DFT results

1. In2Al2NP3 in C2, #5, on the lattice of Ga2Al2NP3: vdW-DF3-opt2 calculated band gap 0.60 eV
2. Mg3Cd2ZnTe6 in P-4m2, #115: SCAN+rVV10 calculated smallest direct gap 1.807 eV